displacement of 3 H2O from [Sr(H2O)9]²⁺(aq) by C6H4O2²⁻(aq) to form [Sr(C6H4O2)(H2O)6](aq), ligand, in any protonation state: catecholate by ωB97M-V/C-PCM//B3LYP-D4 with no outer waters (remark: the same calculation in ωB97M-V/SMD missed its lab check) → log10 of the association constant at 25 °C 20.6
the aqueous equilibrium [InF3(H2O)4] + F⁻ ⇌ [InF4(H2O)2]⁻ + 2 H2O by ωB97M-V/C-PCM//B3LYP-D4 with no outer waters (remark: the same calculation in ωB97M-V/SMD missed its lab check) → log10 of the association constant at 25 °C 17.9
C5H7O2⁻ binding to [Cr(H2O)6]³⁺ in water to give [Cr(C5H7O2)(H2O)4]²⁺ with release of 2 H2O, ligand, in any protonation state: acetylacetonate by PBE0-D3(BJ)/SMD//B3LYP-D4 with no outer waters (remark: the same calculation in ωB97M-V/SMD missed its lab check; the method's mean absolute error on like measurements is 8.8 log units) → log10 of the association constant at 25 °C 27.9
complexation equilibrium [Ru(H2O)6]²⁺ + CH2N5⁻ ⇌ [Ru(CH2N5)(H2O)5]⁺ + H2O in water, ligand, in any protonation state: 5-aminotetrazolate by ωB97M-V/SMD//B3LYP-D4 with no outer waters (remark: this method missed its lab check; the method's mean absolute error on like measurements is 8.1 log units) → log10 of the association constant at 25 °C 12.6, standard Gibbs free energy of reaction at 25 °C -72.1 kJ mol⁻¹
[ZrF(H2O)7]3+ + F- = [ZrF2(H2O)6]2+ + H2O (aqueous) by PBE0-D3(BJ)/SMD//B3LYP-D4 with 12 explicit outer waters (remark: the same calculation in ωB97M-V/SMD missed its lab check; the method's mean absolute error on like measurements is 2.2 log units) → log10 of the association constant at 25 °C 8.8
formation of [Cu(CH2N5)2]⁻ from [Cu(CH2N5)(H2O)] and CH2N5⁻ in aqueous solution with release of H2O, ligand, in any protonation state: 5-aminotetrazolate by LC-ωPBE-D3(BJ)/SMD//B3LYP-D4 with no outer waters (remark: the same calculation in ωB97M-V/SMD missed its lab check; the method's mean absolute error on like measurements is 8.8 log units) → log10 of the association constant at 25 °C 9.1
formation of [Pb(NH3)5]²⁺ from [Pb(NH3)4(H2O)]²⁺ and NH3 in aqueous solution with release of H2O by ωB97M-V/SMD//B3LYP-D4 with 12 explicit outer waters plus a DLPNO-CCSD(T) correction found without them (remark: the same calculation in ωB97M-V/SMD missed its lab check; the method's mean absolute error on like measurements is 2.3 log units) → log10 of the association constant at 25 °C 1.2
the aqueous equilibrium [In(H2O)6]³⁺ + CH4N2S ⇌ [In(CH4N2S)(H2O)5]³⁺ + H2O, ligand, in any protonation state: thiourea by ωB97M-V/SMD//B3LYP-D4 with no outer waters (remark: this method missed its lab check; the method's mean absolute error on like measurements is 8.1 log units) → log10 of the association constant at 25 °C 2.2, standard Gibbs free energy of reaction at 25 °C -12.4 kJ mol⁻¹
the aqueous equilibrium [Co(H2O)6]²⁺ + C3H3N2⁻ ⇌ [Co(C3H4N2)(OH)(H2O)4]⁺ + H2O, ligand, in any protonation state: pyrazole by r2SCAN-D4/SMD//B3LYP-D4 with no outer waters (remark: the same calculation in ωB97M-V/SMD missed its lab check; the method's mean absolute error on like measurements is 8.8 log units) → log10 of the association constant at 25 °C 14.3
complexation equilibrium [Cu(H2O)6]²⁺ + CH2N5⁻ ⇌ [Cu(CH2N5)(H2O)5]⁺ + H2O in water, ligand, in any protonation state: 5-aminotetrazolate by PBE0-D3(BJ)/SMD//B3LYP-D4 with 12 explicit outer waters (remark: the same calculation in ωB97M-V/SMD missed its lab check; the method's mean absolute error on like measurements is 2.2 log units; a structure keeps a stray imaginary mode) → log10 of the association constant at 25 °C 5.1
the aqueous equilibrium [Cu(H2O)4]⁺ + CH3O3S⁻ ⇌ [Cu(CH3O3S)(H2O)3] + H2O, ligand, in any protonation state: methanesulfonate by PBE0-D3(BJ)/SMD//B3LYP-D4 with no outer waters (remark: the same calculation in ωB97M-V/SMD missed its lab check; the method's mean absolute error on like measurements is 8.8 log units) → log10 of the association constant at 25 °C 0.6
formation of [Al(C5H8NO4)(OH)(H2O)4]⁺ and H2O from [Al(H2O)6]³⁺ and C5H7NO4²⁻ in aqueous solution, ligand, in any protonation state: L-glutamate by PBE0-D3(BJ)/SMD//B3LYP-D4 with 12 explicit outer waters (remark: the same calculation in ωB97M-V/SMD missed its lab check; the method's mean absolute error on like measurements is 2.2 log units) → log10 of the association constant at 25 °C 11.1
reaction [Ga(H2O)6]³⁺ + C2F3O2⁻ ⇌ [Ga(C2F3O2)(H2O)5]²⁺ + H2O in aqueous solution, ligand, in any protonation state: trifluoroacetate by ωB97M-V/SMD//B3LYP-D4 with 12 explicit outer waters (remark: this method missed its lab check; the method's mean absolute error on like measurements is 1.8 log units) → log10 of the association constant at 25 °C 2.6, standard Gibbs free energy of reaction at 25 °C -14.6 kJ mol⁻¹
reaction of [Cu(H2O)6]²⁺ with C4H13N3 in water to give [Cu(C4H13N3)(H2O)2]²⁺ and 4 H2O, ligand, in any protonation state: diethylenetriamine by ωB97M-V/C-PCM//B3LYP-D4 with no outer waters (remark: the same calculation in ωB97M-V/SMD missed its lab check) → log10 of the association constant at 25 °C 31.3
binding of C3H2O4²⁻ to [Co(H2O)6]³⁺ in water to give [Co(C3H2O4)(H2O)4]⁺ and 2 H2O, ligand, in any protonation state: malonate by ωB97M-V/SMD//B3LYP-D4 with 12 explicit outer waters plus a DLPNO-CCSD(T) correction found without them (remark: the same calculation in ωB97M-V/SMD missed its lab check; the method's mean absolute error on like measurements is 2.3 log units; a structure keeps a stray imaginary mode) → log10 of the association constant at 25 °C 18.8
complex formation step C6H5N3 + [Fe(H2O)6]³⁺ ⇌ [Fe(C6H5N3)(H2O)5]³⁺ + H2O in aqueous medium, ligand, in any protonation state: benzotriazole by PBE0-D3(BJ)/SMD//B3LYP-D4 with no outer waters (remark: the same calculation in ωB97M-V/SMD missed its lab check; the method's mean absolute error on like measurements is 8.8 log units) → log10 of the association constant at 25 °C 1.4
binding of C2H6O7P2²⁻ to [Ru(H2O)6]³⁺ in water to give [Ru(C2H6O7P2)(H2O)4]⁺ and 2 H2O, ligand, in any protonation state: 1-hydroxyethane-1,1-diphosphonate by ωB97M-V/SMD//B3LYP-D4 with 12 explicit outer waters (remark: this method missed its lab check; the method's mean absolute error on like measurements is 1.8 log units) → log10 of the association constant at 25 °C 8.4, standard Gibbs free energy of reaction at 25 °C -48.2 kJ mol⁻¹
complex formation step C2H3N3 + [Ru(H2O)6]³⁺ ⇌ [Ru(C2H3N3)(H2O)5]³⁺ + H2O in aqueous medium, ligand, in any protonation state: 1,2,4-triazole by ωB97M-V/SMD//B3LYP-D4 with 12 explicit outer waters (remark: this method missed its lab check; the method's mean absolute error on like measurements is 1.8 log units) → log10 of the association constant at 25 °C 6.7, standard Gibbs free energy of reaction at 25 °C -38.3 kJ mol⁻¹
equilibrium [NiCl2(H2O)4](aq) + Cl⁻(aq) ⇌ [NiCl3(H2O)3]⁻(aq) + H2O by r2SCAN-D4/SMD//B3LYP-D4 with no outer waters (remark: the same calculation in ωB97M-V/SMD missed its lab check; the method's mean absolute error on like measurements is 8.8 log units) → log10 of the association constant at 25 °C 3.6
binding of C7H3NO4²⁻ to [Al(H2O)6]³⁺ in water to give [Al(C7H3NO4)(H2O)3]⁺ and 3 H2O, ligand, in any protonation state: dipicolinate by LC-ωPBE-D3(BJ)/SMD//B3LYP-D4 with no outer waters (remark: the same calculation in ωB97M-V/SMD missed its lab check; the method's mean absolute error on like measurements is 8.8 log units) → log10 of the association constant at 25 °C 30.0
the aqueous equilibrium [Mo(H2O)6]³⁺ + NH3 ⇌ [Mo(NH3)(H2O)5]³⁺ + H2O by ωB97M-V/SMD//B3LYP-D4 with 12 explicit outer waters (remark: this method missed its lab check; the method's mean absolute error on like measurements is 1.8 log units) → log10 of the association constant at 25 °C 7.6, standard Gibbs free energy of reaction at 25 °C -43.3 kJ mol⁻¹
the aqueous equilibrium [Cu(H2O)4]⁺ + CHN4⁻ ⇌ [Cu(CHN4)(H2O)2] + 2 H2O, ligand, in any protonation state: tetrazolate by r2SCAN-D4/SMD//B3LYP-D4 with no outer waters (remark: the same calculation in ωB97M-V/SMD missed its lab check; the method's mean absolute error on like measurements is 8.8 log units; a structure keeps a stray imaginary mode) → log10 of the association constant at 25 °C 11.0
the aqueous equilibrium [Ga(H2O)6]³⁺ + CHN4⁻ ⇌ [Ga(CHN4)(H2O)5]²⁺ + H2O, ligand, in any protonation state: tetrazolate by ωB97M-V/SMD//B3LYP-D4 with no outer waters (remark: this method missed its lab check; the method's mean absolute error on like measurements is 8.1 log units) → log10 of the association constant at 25 °C 9.4, standard Gibbs free energy of reaction at 25 °C -53.7 kJ mol⁻¹
C2H4NO2⁻ binding to [Ru(H2O)6]³⁺ in water to give [Ru(C2H4NO2)(H2O)4]²⁺ with release of 2 H2O, ligand, in any protonation state: glycinate by LC-ωPBE-D3(BJ)/SMD//B3LYP-D4 with no outer waters (remark: the same calculation in ωB97M-V/SMD missed its lab check; the method's mean absolute error on like measurements is 8.8 log units) → log10 of the association constant at 25 °C 29.8
reaction [Ru(H2O)6]³⁺ + C7H5N2⁻ ⇌ [Ru(C7H6N2)(OH)(H2O)4]²⁺ + H2O in aqueous solution, ligand, in any protonation state: benzimidazole by r2SCAN-D4/SMD//B3LYP-D4 with no outer waters (remark: the same calculation in ωB97M-V/SMD missed its lab check; the method's mean absolute error on like measurements is 8.8 log units) → log10 of the association constant at 25 °C 34.0
reaction of [Ru(H2O)6]²⁺ with C2H7NO in water to give [Ru(C2H7NO)(H2O)4]²⁺ and 2 H2O, ligand, in any protonation state: ethanolamine by r2SCAN-D4/SMD//B3LYP-D4 with 12 explicit outer waters (remark: the same calculation in ωB97M-V/SMD missed its lab check; the method's mean absolute error on like measurements is 1.9 log units; a structure keeps a stray imaginary mode) → log10 of the association constant at 25 °C 10.7
solution-phase equilibrium C6H4NO2⁻ + [Co(H2O)6]²⁺ ⇌ [Co(C6H4NO2)(H2O)4]⁺ + 2 H2O (solvent: water), ligand, in any protonation state: picolinate by ωB97M-V/C-PCM//B3LYP-D4 with no outer waters (remark: the same calculation in ωB97M-V/SMD missed its lab check) → log10 of the association constant at 25 °C 17.1
reaction [Au(H2O)4]³⁺ + C2H4NO2⁻ ⇌ [Au(C2H5NO2)(OH)(H2O)2]²⁺ + H2O in aqueous solution, ligand, in any protonation state: glycinate by PBE0-D3(BJ)/SMD//B3LYP-D4 with no outer waters (remark: the same calculation in ωB97M-V/SMD missed its lab check; the method's mean absolute error on like measurements is 8.8 log units) → log10 of the association constant at 25 °C 44.5
equilibrium [GeF4(H2O)2](aq) + F⁻(aq) ⇌ [GeF5(H2O)]⁻(aq) + H2O by LC-ωPBE-D3(BJ)/SMD//B3LYP-D4 with no outer waters (remark: the same calculation in ωB97M-V/SMD missed its lab check; the method's mean absolute error on like measurements is 8.8 log units) → log10 of the association constant at 25 °C 20.4
formation of [Ni(NH3)6]²⁺ from [Ni(NH3)5(H2O)]²⁺ and NH3 in aqueous solution with release of H2O by ωB97M-V/C-PCM//B3LYP-D4 with no outer waters (remark: the same calculation in ωB97M-V/SMD missed its lab check) → log10 of the association constant at 25 °C 1.5
formation of [In(HPO4)(H2O)5]⁺ and H2O from [In(H2O)6]³⁺ and HPO4²⁻ in aqueous solution, ligand, in any protonation state: phosphate by PBE0-D3(BJ)/SMD//B3LYP-D4 with no outer waters (remark: the same calculation in ωB97M-V/SMD missed its lab check; the method's mean absolute error on like measurements is 8.8 log units) → log10 of the association constant at 25 °C 22.6
aqueous complex-formation reaction Ag(H2O)4⁺ + C3H3N2⁻ = Ag(C3H4N2)(OH)⁰ + 3 H2O, ligand, in any protonation state: imidazole by ωB97M-V/SMD//B3LYP-D4 with 12 explicit outer waters (remark: this method missed its lab check; the method's mean absolute error on like measurements is 1.8 log units) → log10 of the association constant at 25 °C 5.9, standard Gibbs free energy of reaction at 25 °C -33.9 kJ mol⁻¹